First-principles data

HfF₄(100) with a single extra HfF₄ formula unit, ligand transfer F* + Al(CH3)3 → CH3* + AlF(CH3)2, which hands CH3 to the added Hf atom (originally bonded to 6 F), 1.52 nm² slab cell
functional: rev-vdW-DF2//r2SCAN+rVV10
remark: not checked against measurements
adsorption energy of the reactant in the initial state, negative when bound: -1.18 eV
net reaction energy including product desorption, relative to the separated reactants: 0.21 eV
reaction energy from the separated reactants to the adsorbed products, before desorption: -1.58 eV
E_des of the gaseous product: 1.79 eV

amorphous Ga2O3, O atom (neighbours Ga at 1.83 Å (which has 4 O), Ga at 1.92 Å (5 O), Ga at 1.99 Å (3 O); 3.23 Å from the defect) at an O vacancy (charge 0; the missing O was bonded to 3 Ga; nearest metals Ga at 1.6 Å, Ga at 1.6 Å, Ga at 3.0 Å, Ga at 3.1 Å and Ga at 3.8 Å)
functional: LAK ΔSCF on r2SCAN geometries
remark: not checked against measurements; a learned potential made the glass
core-electron binding energy shift ΔCEBE of O 1s from the O mean in the defect-free film: 0.34 eV

pristine (001) facet of C54-type TiSi₂, surface Si atom (bonded to 2 Si and 4 Ti, and to In of the adsorbate; level with the adsorbate-free surface's top heavy atom; one of 2 alike) beside reacted InMe3 (split into C2H6In (on Si and Ti) and CH3 (on Si)), adsorption density 0.64 nm⁻²
functional: RPBE ΔSCF on r2SCAN+rVV10 geometries
remark: its lab check passed, but had no case like this; the thin slab distorts; the surface is metastable, as it has a lower form; other products may be lower
binding energy of the Si 2p3/2 photoemission line (zero at the Fermi level, calibrated using one measured line): 99.12 eV
Si 2p3/2 BE shift from the substrate signal: 0.04 eV

m-hafnium(IV) oxide, palladium-on-hafnium substitution, overall spin moment 0 μB when the defect charge is 0, 1 μB when it is -1
functional: HISS
remark: such barriers missed their lab check, and real ones can be far lower
Eb (Marcus), electron capture, q = 0: 1.22 eV

Ru(0001) with a quarter monolayer of atomic oxygen adsorbed at hcp hollows in a (2×2) arrangement, C atom (bonded to 2 H, N and C; C-N 1.41 Å, C-C 1.51 Å) of intact adsorbed NEt3, adsorption density 0.99 nm⁻²
functional: RPBE ΔSCF on r2SCAN+rVV10 geometries
remark: not checked against measurements
core-level C 1s binding-energy shift (relative to C bonded to 2 H, N and C in gaseous NEt3, after adding the adsorbate-free surface's work function): -0.82 eV

gas-phase dissociative ionization e⁻ + NiF(dmamp) → NiF + dmamp⁺ (rearranged) + 2 e⁻, dmamp: 1-dimethylamino-2-methyl-2-propoxo
functional: ωB97M-V//ωB97X-D3(BJ)
remark: not checked against measurements
reaction threshold energy from thermochemistry at 0 K: 9.19 eV

amorphous Si₃N₄ with 4.3×10¹⁴ cm⁻² NH₂ and 4.3×10¹⁴ cm⁻² NH, reaction N-H* + IMe → N* and (IMe·H)* (IMe = 1,3-dimethylimidazol-2-ylidene), A = 1.16 nm², P = 10 Pa
functional: transition-state theory on r2SCAN+rVV10
remark: this method missed its lab check on sticking probabilities; its edge-sharing tetrahedra may be unusually reactive; one patch of a glass that a learned potential made; the product can fall back, so it assumes a further step that takes 1 s; the slab has a lower form
log10 of the site-normalized net reaction rate in s⁻¹ at 150 °C, with competing channels neglected: -7.9
log10 of the site-normalized net reaction rate in s⁻¹ at 250 °C, with competing channels neglected: -9.0
log10 of the site-normalized net reaction rate in s⁻¹ at 350 °C, with competing channels neglected: -9.7
log10 of the site-normalized net reaction rate in s⁻¹ at 450 °C, with competing channels neglected: -10.3

HfAl (space group No. 63), hafnium self-interstitial
functional: RPBE + transition-state theory with r2SCAN vibrations
remark: the same calculation in r2SCAN missed its lab check on diffusion in compounds; its lowest form is Hf on Al's site plus Al interstitial
lg D of the migrating defect in the [100] direction (a axis), D in cm² s⁻¹, 300 °C: -14.3

vacuum-separated ZrO₂ (100) slab containing 6 cation layers and constructed from the monoclinic structure (space group P21/c), clean film held at -1.5% biaxial lattice strain
functional: r2SCAN+rVV10
remark: not checked against measurements
surface energy per unit area (mean of both faces, relative to the equally strained crystal): 2.0 J/m^2
E − E_bulk(monoclinic P21/c, unstrained): 579.6 meV per cation
parent-crystal energy at the film's strain, referenced to the bulk monoclinic P21/c phase at zero strain: 18.5 meV per cation
vacuum-level difference ΔE_vac between the two sides (absolute value): 0.00 eV

the reaction CH2CHCHCO* → CHCHCHCO* + H* on Rh(211)
functional: rev-vdW-DF2
remark: not checked against measurements
reaction energy for separately adsorbed reactants and products: -0.11 eV

gas-phase dissociative electron attachment e⁻ + SeCl(OMe) → SeCl⁻ + OCH3
functional: ωB97M-V//ωB97X-D3(BJ)
remark: not checked against measurements
reaction threshold energy from thermochemistry at 0 K: -0.14 eV

H/Si(100)-(2×1) at one H per dimer atom, reaction Ru(dmbd)(CO)3 → Ru(dmbd)(CO)2* + CO (Ru(dmbd)(CO)3 = tricarbonyl(2,3-dimethylbutadiene)ruthenium), A = 1.18 nm², P = 10 Pa
functional: transition-state theory on optB88-vdW//r2SCAN+rVV10
remark: not checked against measurements; with estimated vibrations
activation energy from the local Arrhenius slope for gaseous product desorption at 250 °C: 0.17 eV
log10 k in s⁻¹ for the product desorption step at 250 °C: 10.7